Simulation summary

Within r2SCAN+D3(BJ)-ATM, Y incorporated on the Ca sublattice (YCa) in perovskite CaTiO3 in No. 62 (on 1 of 8 sublattice sites) is found to have a substitution energy of -1.00 eV.